Ti4V3Mo4 (space group C2/m)
functional: DFT-r2SCAN
mean Bader basin volume (Ti): 11.3 Å³
mean Bader basin volume (V): 13.2 Å³
mean Bader basin volume (Mo): 21.1 Å³

fluorite-type strontium fluoride
functional: DFT-r2SCAN
mean Bader basin volume (Sr): 16.4 Å³
mean Bader basin volume (F): 15.8 Å³

Sr4RhAg3 (space group Pmm2)
functional: DFT-r2SCAN
mean Bader basin volume (Sr): 22.5 Å³
mean Bader basin volume (Rh): 37.0 Å³
mean Bader basin volume (Ag): 37.3 Å³

Ba3Zn11 (space group Immm)
functional: DFT-r2SCAN
mean Bader basin volume (Ba): 29.1 Å³
mean Bader basin volume (Zn): 20.8 Å³

RaSr2Y6O12 (space group P-6)
functional: DFT-r2SCAN
mean Bader basin volume (Ra): 26.2 Å³
mean Bader basin volume (Sr): 16.3 Å³
mean Bader basin volume (Y): 12.5 Å³
mean Bader basin volume (O): 15.4 Å³

Sc2Zr3In3 (space group Pmmm)
functional: DFT-r2SCAN
mean Bader basin volume (Sc): 13.2 Å³
mean Bader basin volume (Zr): 21.9 Å³
mean Bader basin volume (In): 28.9 Å³

LaTc3O12 (space group R3c)
functional: DFT-r2SCAN
mean Bader basin volume (La): 17.6 Å³
mean Bader basin volume (Tc): 11.4 Å³
mean Bader basin volume (O): 18.3 Å³

Na2TbTmSe4 (space group P2/m)
functional: r2SCAN+rVV10
mean Bader basin volume (Na): 9.4 Å³
mean Bader basin volume (Tb): 16.6 Å³
mean Bader basin volume (Tm): 15.1 Å³
mean Bader basin volume (Se): 37.0 Å³

Ba2SrAg3Bi4 (space group P-4m2)
functional: r2SCAN+rVV10
mean Bader basin volume (Ba): 30.6 Å³
mean Bader basin volume (Sr): 20.8 Å³
mean Bader basin volume (Ag): 26.4 Å³
mean Bader basin volume (Bi): 38.9 Å³

C20H22CdN8O6 (space group P-1)
functional: r2SCAN+rVV10
mean Bader basin volume (Cd): 14.8 Å³
mean Bader basin volume (C): 9.2 Å³
mean Bader basin volume (O): 16.7 Å³
mean Bader basin volume (N): 12.6 Å³
mean Bader basin volume (H): 6.1 Å³

Mg4AgGa3 (space group Pmma)
functional: DFT-r2SCAN
mean Bader basin volume (Mg): 6.5 Å³
mean Bader basin volume (Ag): 30.4 Å³
mean Bader basin volume (Ga): 30.2 Å³

Ba2MgRhO6 (space group Fm-3m)
functional: DFT-r2SCAN
mean Bader basin volume (Ba): 20.9 Å³
mean Bader basin volume (Mg): 4.6 Å³
mean Bader basin volume (Rh): 9.4 Å³
mean Bader basin volume (O): 12.5 Å³

LiYRuH6 (space group F-43m)
functional: DFT-r2SCAN
mean Bader basin volume (Li): 3.8 Å³
mean Bader basin volume (Y): 13.9 Å³
mean Bader basin volume (Ru): 17.3 Å³
mean Bader basin volume (H): 7.5 Å³

C7H8N2O2 (space group Cc)
functional: r2SCAN+rVV10
mean Bader basin volume (C): 9.6 Å³
mean Bader basin volume (H): 5.3 Å³
mean Bader basin volume (O): 16.2 Å³
mean Bader basin volume (N): 11.4 Å³

C15H11NO4S (space group P-1)
functional: r2SCAN+rVV10
mean Bader basin volume (C): 10.4 Å³
mean Bader basin volume (H): 5.6 Å³
mean Bader basin volume (O): 16.7 Å³
mean Bader basin volume (N): 16.5 Å³
mean Bader basin volume (S): 5.5 Å³

Ra2CaTe3 (space group P-3m1)
functional: r2SCAN+rVV10
mean Bader basin volume (Ra): 33.9 Å³
mean Bader basin volume (Ca): 15.9 Å³
mean Bader basin volume (Te): 55.2 Å³

RbLiTeO4 (space group I-4)
functional: DFT-r2SCAN
mean Bader basin volume (Rb): 26.5 Å³
mean Bader basin volume (Li): 3.1 Å³
mean Bader basin volume (Te): 13.3 Å³
mean Bader basin volume (O): 19.8 Å³

TiPd6Al5 (space group Immm)
functional: DFT-r2SCAN
mean Bader basin volume (Ti): 9.4 Å³
mean Bader basin volume (Pd): 21.5 Å³
mean Bader basin volume (Al): 7.1 Å³

rock-salt CsBr (space group Fm-3m)
functional: r2SCAN+rVV10
mean Bader basin volume (Cs): 41.0 Å³
mean Bader basin volume (Br): 48.6 Å³

SrMg3Cl8 (space group R-3m)
functional: r2SCAN+rVV10
mean Bader basin volume (Sr): 19.5 Å³
mean Bader basin volume (Mg): 5.5 Å³
mean Bader basin volume (Cl): 32.3 Å³

Ba3Ag4Al7 (space group C2/m)
functional: DFT-r2SCAN
mean Bader basin volume (Ba): 28.1 Å³
mean Bader basin volume (Ag): 30.7 Å³
mean Bader basin volume (Al): 19.8 Å³

SrNb7O9 (space group P4/mmm)
functional: DFT-r2SCAN
mean Bader basin volume (Sr): 17.2 Å³
mean Bader basin volume (Nb): 12.9 Å³
mean Bader basin volume (O): 12.1 Å³

C2H7AgN6O (space group P21/c)
functional: r2SCAN+rVV10
mean Bader basin volume (Ag): 22.2 Å³
mean Bader basin volume (C): 6.7 Å³
mean Bader basin volume (O): 18.9 Å³
mean Bader basin volume (N): 11.3 Å³
mean Bader basin volume (H): 4.0 Å³

LuCoGa5 (space group P4/mmm)
functional: DFT-r2SCAN
mean Bader basin volume (Lu): 14.1 Å³
mean Bader basin volume (Co): 13.7 Å³
mean Bader basin volume (Ga): 17.3 Å³

KPuSn2Cl8 (space group P-1)
functional: r2SCAN+U
mean Bader basin volume (K): 21.6 Å³
mean Bader basin volume (Pu): 20.9 Å³
mean Bader basin volume (Sn): 25.7 Å³
mean Bader basin volume (Cl): 34.7 Å³

Pd6Al2B (space group Fm-3m)
functional: DFT-r2SCAN
mean Bader basin volume (Pd): 17.2 Å³
mean Bader basin volume (Al): 9.0 Å³
mean Bader basin volume (B): 5.2 Å³

Hg (space group Cmmm)
functional: DFT-r2SCAN
mean Bader basin volume (Hg): 26.4 Å³

C8H11CdN9O10 (space group P-1)
functional: r2SCAN+rVV10
mean Bader basin volume (Cd): 14.0 Å³
mean Bader basin volume (C): 6.9 Å³
mean Bader basin volume (O): 14.4 Å³
mean Bader basin volume (N): 11.3 Å³
mean Bader basin volume (H): 3.2 Å³

LiCd2CrF8 (space group Cmmm)
functional: r2SCAN+U
mean Bader basin volume (Li): 3.5 Å³
mean Bader basin volume (Cd): 14.3 Å³
mean Bader basin volume (Cr): 7.5 Å³
mean Bader basin volume (F): 14.7 Å³

Ca3Pt4As4 (space group Pmmm)
functional: DFT-r2SCAN
mean Bader basin volume (Ca): 13.4 Å³
mean Bader basin volume (Pt): 23.9 Å³
mean Bader basin volume (As): 21.1 Å³

RbGaCr2O8 (space group C2/m)
functional: DFT-r2SCAN
mean Bader basin volume (Rb): 26.1 Å³
mean Bader basin volume (Ga): 6.8 Å³
mean Bader basin volume (Cr): 7.3 Å³
mean Bader basin volume (O): 16.4 Å³

BaPdAuAl2 (space group P4/nmm)
functional: DFT-r2SCAN
mean Bader basin volume (Ba): 25.1 Å³
mean Bader basin volume (Pd): 26.9 Å³
mean Bader basin volume (Au): 35.8 Å³
mean Bader basin volume (Al): 11.3 Å³